Simulation summary

DFT-PBEsol gives ZrZnGa2 (space group P4/mmm, No. 123) a volume of 16.2 Å³/atom.
DSH+SOC gives HfZrO4 (space group Pc, No. 7) ((001)-plane biaxial strain: +0.5%) a theoretical smallest direct gap of 6.871 eV.
PET-OMat-S (machine-learned potential) predicts that MnAu5 (space group P-62m, No. 189) (+6.75% shear, axes [0001] and [1-100]) has a lowest optical phonon at the zone centre (negative if imaginary) of 43.24 cm⁻¹.
DFT-HSE06 predicts that TaW2N3 (space group R32, No. 155) (remark: doubtful: it includes the strain energy of another functional's geometry) has an energy of mixing from WN and TaN in the P-6m2 structure of -4.846 meV/atom.
DFT (LDA) gives MgZn3Se4 (space group R3m) a theoretical smallest direct gap of 1.324 eV.
DFT-HSE06 gives Cd3HgMn2Te6 (space group P3m1, No. 156) (in the unit cell of Cd3HgZn2Te6) a mean distance to the nearest neighbour of 2.770 Å and a mean distance from the Mn site to its 4 nearest neighbours of 2.748 Å.
DFT-PBEsol gives Y2AgGe (space group Amm2, No. 38) a phonon-limited resistivity at 300 K of 50.7 μΩ cm.
SevenNet-l3i5 (machine-learned potential) predicts that Ti2CoAl (space group F-43m) has an energy of formation of -0.31 eV/atom.